Crystal; Symmetry; Method; Result
Sc2CuAl3; P3m1; r2SCAN; "density 3.680 g/cm^3; mean NN distance 2.662 angstrom; cell parameter a 4.377 angstrom; lattice constant c 6.376 angstrom; average Al-site bond length (first coordination sphere) 2.726 angstrom"
ZrAgGe; I4/mmm; r2SCAN; ΔHf -0.53 eV/atom